Calculated properties

Q: What does PBEsol give for LiF (Fm-3m)?
A: The calculated bandgap energy is 9.1 eV.
Measurements on it find a band gap of 14.0 eV.

Task: estimate the PET-MAD-S 1.6 (machine-learned potential) result for CdZnS2 (P3m1).
Answer: formation enthalpy -0.9 eV/atom